DFT results

| Compound | Space group | Functional | Magnetic moment [μ_B/atom] |
|---|---|---|---|
| Th2KSe6 | I4/mmm, tetragonal | r²SCAN+rVV10 | 0.00 |